DFT results

At the PBEsol at r²SCAN's lattice level, a C interstitial in 4H-silicon carbide (4H structure, charge state -2, defect point group C1) shows a C–C bond length at the defect of 1.464 Å.